* trigonal O6TeTm2 (P-31m): r2SCAN+rVV10 volume 15 Å³ per atom
* monoclinic CrMoO4 (C2/m): PBE bulk modulus 228 GPa
* KLuCdF6 (P-3): r²SCAN computed least direct gap 5.24 eV
* monoclinic AsAuO4 (C2/c): r²SCAN computed band gap 2.4 eV
* monoclinic As4Mn5Ni3 (Pm): r²SCAN formation energy -0.4 eV per atom
* tetragonal O6Sr2TiZr (I4/m): r2SCANh computed band gap 4.0 eV
* monoclinic CoRh2Se4 (Cm): r2SCAN+rVV10 computed band gap 0.0 eV
* orthorhombic AlGdTe4Zn (Pnma): r2SCAN+rVV10 volume 33 Å³ per atom